Within DFT (r2SCAN), a Ni3GeSe4(100) slab (I-42m, #121) (thickness t = 8.1 Å) is found to have a surface energy γ of 0.69 J m⁻².
Neutral interstitial arsenic (As_{i}) in In4Ga3PAs6 (P1, #1) (28-site supercell, all Δμ = 0 relative to the elemental phases) was studied in DFT (r2SCAN), where its formation energy E_f equals 2.88 eV.